DFT results

BaNd2Mo4O16 in C2/c | r2SCAN | occupation n_2p per O atom: 4.8 | VBM-referenced center of mass of the occupied O 2p partial DOS: -2.05 eV